Simulation summary

GGA-PBEsol predicts that a neutral Sr-on-Ba antisite in Ba3Sr3AgZn2 (space group P31m) (27-atom cell, from the pure elements) has a defect formation energy of -0.04 eV.
SCAN gives the neutral point defect Pᵢ in Ba₂P₇Br (space group P2₁/m) (40-atom supercell, referenced to the pure elements) (remark: doubtful: it includes the strain energy of another functional's geometry) a defect formation energy of 1.98 eV.
vdW-DF-C09 predicts that the neutral point defect Va_Se (next to 2 Al and 1 As) in AlAsSe₃ (space group C2/m) (30-atom supercell, referenced to the pure elements) (remark: doubtful: it includes the strain energy of another functional's geometry) has a defect formation energy of 2.05 eV.
GGA-PBEsol predicts that a neutral Mg vacancy (site 2 of 3) in Mg3Zr2Ga3 (space group Pmmm) (32-atom cell, from the pure elements) has a defect formation energy of 1.34 eV.
MS2 predicts that the neutral point defect Va_Ge (site 7 of 7) in Ge₇C (space group Imm2) (32-atom supercell, Ge-rich conditions) (remark: doubtful: it includes the strain energy of another functional's geometry) has a defect formation energy of 1.20 eV.
vdW-DF-C09 predicts that the neutral point defect Va_In (site 1 of 3) in InAlPSb (space group Pmm2) (24-atom supercell, referenced to the pure elements) has a defect formation energy of 1.07 eV.
HSE06 gives a neutral P interstitial in CaTiP2O8 (space group C2/m) (36-atom cell, from the pure elements) a defect formation energy of 3.33 eV.
PET-OMat-S (machine-learned potential) gives the neutral point defect Cd_Sb in CdSnAsSb (space group I2₁2₁2₁) (32-atom supercell, referenced to the pure elements) a defect formation energy of 0.76 eV.